First-principles data

amorphous oxide of In and Zn in the atomic ratio 1:3, O atom (bonded to 3 In and 1 Zn; 3.53 Å from the defect) at an O vacancy holding two H (charge +2; as one H on metal and a hydroxyl; the missing O was bonded to 3 In and 1 Zn; nearest metals Zn at 1.7 Å, In at 2.0 Å, In at 2.6 Å, In at 3.0 Å and In at 3.6 Å); LAK on r²SCAN geometries (remark: such values missed their lab check; a learned potential made the glass); ¹⁷O NMR quadrupolar coupling parameter C_Q: -1.64 MHz
amorphous mixed oxide of indium, gallium and zinc in the atomic proportions 1:2:1, O atom (bonded to 1 In and 2 Ga; 2.88 Å from the defect) at an O vacancy holding two H (charge +2; as one H on metal and a hydroxyl; the missing O was bonded to 2 Ga and 1 Zn; nearest metals Ga at 1.7 Å, Zn at 2.1 Å, Ga at 2.9 Å, Ga at 3.1 Å and Zn at 3.3 Å); r2SCAN (remark: such values missed their lab check; a learned potential made the glass; includes a lasting rearrangement of the glass); ¹⁷O NMR quadrupolar coupling parameter C_Q: 5.94 MHz; electric field gradient asymmetry parameter: 0.62
amorphous oxide of In and Ga in the atomic ratio 1:2, O atom (bonded to 1 In and 3 Ga; 3.48 Å from the defect) at interstitial H (charge +1; as a hydroxyl; nearest metals Ga at 2.3 Å, Ga at 2.5 Å, Ga at 2.6 Å, In at 2.8 Å and In at 2.9 Å); r2SCAN (remark: such values missed their lab check; a learned potential made the glass); ¹⁷O NMR quadrupolar coupling parameter C_Q: -2.06 MHz; electric field gradient asymmetry parameter: 0.63
amorphous mixed oxide of indium, gallium and zinc in the atomic proportions 1:1:2, O atom (bonded to 2 Ga and 1 Zn; 3.18 Å from the defect) at an O vacancy (charge +2; the missing O was bonded to 4 Zn; nearest metals Zn at 2.2 Å, Zn at 2.5 Å, Zn at 2.6 Å, Ga at 3.3 Å and Ga at 3.6 Å); HSE06 on r²SCAN geometries (remark: such values missed their lab check; a learned potential made the glass); ¹⁷O NMR quadrupolar coupling parameter C_Q: 5.54 MHz
amorphous In-Ga-Zn oxide (In:Ga:Zn = 5:1:3), O atom (bonded to 2 Ga and 2 Zn at 1.88 to 2.04 Å), defect-free, quenched sample 6; LAK on r²SCAN geometries (remark: such values missed their lab check; a learned potential made the glass); ¹⁷O NMR quadrupolar coupling parameter C_Q: 1.57 MHz
amorphous mixed oxide of indium, gallium and zinc in the atomic proportions 1:4:1, O atom (bonded to 1 In, 2 Ga and 1 Zn; 3.27 Å from the defect) at interstitial H (charge -1; as a hydroxyl; nearest metals Zn at 2.4 Å, Ga at 2.4 Å, Ga at 2.4 Å, Ga at 2.5 Å and Ga at 2.7 Å); r2SCAN (remark: such values missed their lab check; a learned potential made the glass; metals trap two of the electrons, and in HSE06 such forms are almost never as stable as charge +1; includes a lasting rearrangement of the glass); ¹⁷O NMR quadrupolar coupling parameter C_Q: -1.79 MHz; electric field gradient asymmetry parameter: 0.84
amorphous In-Zn oxide (In:Zn = 1:1), O atom (bonded to 4 In; 1.70 Å from the defect) at interstitial H (charge +1; as a hydroxyl; nearest metals Zn at 2.2 Å, In at 2.6 Å, In at 2.7 Å, In at 2.7 Å and In at 2.9 Å); HSE06 on r²SCAN geometries (remark: such values missed their lab check; a learned potential made the glass; the sign means little, as η is near 1); ¹⁷O NMR quadrupolar coupling parameter C_Q: 1.51 MHz
amorphous mixed oxide of indium, gallium and zinc in the atomic proportions 2:1:3, O atom (neighbours Zn at 1.99 Å (which has 4 O), In at 2.12 Å (4 O), In at 2.19 Å (6 O), In at 2.29 Å (5 O); 2.43 Å from the defect) at an O vacancy holding one H (charge +1; as H on metal; the missing O was bonded to 4 In; nearest metals In at 2.1 Å, In at 2.2 Å, In at 2.4 Å, In at 2.7 Å and Zn at 3.0 Å); LAK on r²SCAN geometries (remark: such values missed their lab check; a learned potential made the glass; the sign means little, as η is near 1); ¹⁷O NMR quadrupolar coupling parameter C_Q: 1.97 MHz; electric field gradient asymmetry parameter: 0.98
amorphous In-Zn oxide (In:Zn = 5:1), O atom (bonded to 4 In and 1 Zn; 3.46 Å from the defect) at an O vacancy (charge +2; the missing O was bonded to 2 In and 1 Zn; nearest metals Zn at 2.3 Å, In at 2.5 Å, In at 2.9 Å, Zn at 3.2 Å and In at 3.2 Å); LAK on r²SCAN geometries (remark: such values missed their lab check; a learned potential made the glass); ¹⁷O NMR quadrupolar coupling parameter C_Q: -1.90 MHz
amorphous Ga-Zn oxide (Ga:Zn = 1:1), O atom (bonded to 2 Ga and 2 Zn; 2.99 Å from the defect) at interstitial H (charge +1; as a hydroxyl; nearest metals Zn at 2.2 Å, Zn at 2.5 Å, Ga at 2.7 Å, Zn at 2.7 Å and Ga at 2.8 Å); r2SCAN (remark: such values missed their lab check; a learned potential made the glass; includes a lasting rearrangement of the glass; the sign means little, as η is near 1); ¹⁷O NMR quadrupolar coupling parameter C_Q: -2.91 MHz; electric field gradient asymmetry parameter: 0.91
amorphous oxide of In and Ga in the atomic ratio 3:1, O atom (bonded to 4 In; 2.98 Å from the defect) at interstitial H (charge -1; as a hydroxyl; nearest metals In at 2.5 Å, Ga at 2.7 Å, In at 2.8 Å, In at 2.8 Å and In at 3.1 Å); LAK on r²SCAN geometries (remark: such values missed their lab check; a learned potential made the glass; metals trap two of the electrons, and in HSE06 such forms are almost never as stable as charge +1); ¹⁷O NMR quadrupolar coupling parameter C_Q: 2.48 MHz
amorphous mixed oxide of indium, gallium and zinc in the atomic proportions 4:1:1, O atom (bonded to 1 In and 2 Zn; 2.61 Å from the defect) at an O vacancy holding one H (charge -1; as H on metal; the missing O was bonded to 2 In, 1 Ga and 1 Zn; nearest metals In at 1.7 Å, Ga at 1.8 Å, Zn at 2.3 Å, In at 2.5 Å and Zn at 3.8 Å); r2SCAN (remark: such values missed their lab check; a learned potential made the glass; metals trap two of the electrons, and in HSE06 such forms are almost never as stable as charge +1); ¹⁷O NMR quadrupolar coupling parameter C_Q: 4.45 MHz; electric field gradient asymmetry parameter: 0.47
amorphous oxide of Ga and Zn in the atomic ratio 2:1, O atom (bonded to 2 Ga and 1 Zn at 1.80 to 1.97 Å), no defects, quench #4; r²SCAN with semicore states (remark: such values missed their lab check; a learned potential made the glass); ¹⁷O NMR quadrupolar coupling parameter C_Q: 5.24 MHz
amorphous In-Ga oxide (In:Ga = 2:1), O atom (bonded to 2 In and 1 Ga at 1.82 to 2.08 Å), defect-free, quenched sample 8; r²SCAN with semicore states (remark: such values missed their lab check; a learned potential made the glass); ¹⁷O NMR quadrupolar coupling parameter C_Q: 5.77 MHz
amorphous oxide of Ga and Zn in the atomic ratio 1:5, O atom (bonded to 4 Zn at 1.91 to 2.08 Å), no defects, quench #3; LAK on r²SCAN geometries (remark: such values missed their lab check; a learned potential made the glass); ¹⁷O NMR quadrupolar coupling parameter C_Q: -2.49 MHz
amorphous In-Zn oxide (In:Zn = 1:5), O atom (bonded to 4 Zn; 2.81 Å from the defect) at an O vacancy (charge +2; the missing O was bonded to 4 Zn; nearest metals Zn at 1.9 Å, Zn at 2.0 Å, Zn at 2.1 Å, Zn at 2.9 Å and Zn at 3.3 Å); r2SCAN (remark: such values missed their lab check; a learned potential made the glass); ¹⁷O NMR quadrupolar coupling parameter C_Q: 2.56 MHz; electric field gradient asymmetry parameter: 0.73
amorphous Ga2O3, O atom (bonded to 3 Ga; 2.96 Å from the defect) at an O vacancy (charge 0; the missing O was bonded to 3 Ga; nearest metals Ga at 1.6 Å, Ga at 1.8 Å, Ga at 2.1 Å, Ga at 3.1 Å and Ga at 3.3 Å); LAK on r²SCAN geometries (remark: such values missed their lab check; a learned potential made the glass); ¹⁷O NMR quadrupolar coupling parameter C_Q: 5.65 MHz
amorphous In-Ga-Zn oxide (In:Ga:Zn = 2:1:2), O atom (bonded to 2 In and 1 Zn; 3.31 Å from the defect) at interstitial H (charge +1; as a hydroxyl; nearest metals In at 2.5 Å, In at 2.5 Å, In at 2.7 Å, Zn at 3.0 Å and In at 3.3 Å); r2SCAN (remark: such values missed their lab check; a learned potential made the glass; the sign means little, as η is near 1); ¹⁷O NMR quadrupolar coupling parameter C_Q: 4.90 MHz; electric field gradient asymmetry parameter: 0.97
amorphous mixed oxide of indium, gallium and zinc in the atomic proportions 1:1:4, O atom (bonded to 2 Ga and 1 Zn; 3.35 Å from the defect) at an O vacancy holding one H (charge -1; as H on metal; the missing O was bonded to 1 Ga and 2 Zn; nearest metals Ga at 1.6 Å, Zn at 1.7 Å, Zn at 2.3 Å, Zn at 3.1 Å and Zn at 3.2 Å); r2SCAN (remark: such values missed their lab check; a learned potential made the glass; metals trap two of the electrons, and in HSE06 such forms are almost never as stable as charge +1); ¹⁷O NMR quadrupolar coupling parameter C_Q: 2.60 MHz; electric field gradient asymmetry parameter: 0.55
amorphous oxide of In and Zn in the atomic ratio 2:1, O atom (bonded to 2 In and 1 Zn; to 3 In and 1 Zn without the defect; 2.88 Å from the defect) at an O vacancy holding one H (charge +1; as H on metal; the missing O was bonded to 3 In; nearest metals In at 1.7 Å, In at 2.0 Å, In at 3.3 Å, Zn at 3.5 Å and In at 3.6 Å); LAK on r²SCAN geometries (remark: such values missed their lab check; a learned potential made the glass; includes a lasting rearrangement of the glass); ¹⁷O NMR quadrupolar coupling parameter C_Q: 2.65 MHz
amorphous In-Ga oxide (In:Ga = 1:1), O atom (bonded to 2 In and 1 Ga; 3.86 Å from the defect) at interstitial H (charge -1; as a hydroxyl; nearest metals Ga at 2.3 Å, Ga at 2.6 Å, In at 2.6 Å, Ga at 2.6 Å and In at 2.7 Å); HSE06 on r²SCAN geometries (remark: such values missed their lab check; a learned potential made the glass; metals trap two of the electrons, and in HSE06 such forms are almost never as stable as charge +1; includes a lasting rearrangement of the glass); ¹⁷O NMR quadrupolar coupling parameter C_Q: 5.48 MHz
amorphous mixed oxide of indium, gallium and zinc in the atomic proportions 2:3:1, O atom (bonded to 1 In and 3 Ga; 3.82 Å from the defect) at an O vacancy (charge +2; the missing O was bonded to 1 In and 2 Ga; nearest metals Ga at 2.2 Å, In at 2.2 Å, Ga at 2.8 Å, Zn at 3.0 Å and In at 3.1 Å); LAK on r²SCAN geometries (remark: such values missed their lab check; a learned potential made the glass); ¹⁷O NMR quadrupolar coupling parameter C_Q: -2.32 MHz
amorphous In-Ga-Zn oxide (In:Ga:Zn = 3:2:1), O atom (bonded to 1 In, 1 Ga and 1 Zn; 2.52 Å from the defect) at interstitial H (charge +1; as a hydroxyl; nearest metals Ga at 2.4 Å, Zn at 2.7 Å, In at 2.7 Å, Ga at 2.8 Å and In at 3.2 Å); r2SCAN (remark: such values missed their lab check; a learned potential made the glass); ¹⁷O NMR quadrupolar coupling parameter C_Q: 4.89 MHz; electric field gradient asymmetry parameter: 0.84
amorphous mixed oxide of indium, gallium and zinc in the atomic proportions 1:3:2, O atom (bonded to 2 Ga and 1 Zn at 1.83 to 1.92 Å) (the higher in coupling of 2 such), no defects, quench #8; LAK on r²SCAN geometries (remark: such values missed their lab check; a learned potential made the glass); ¹⁷O NMR quadrupolar coupling parameter C_Q: 5.61 MHz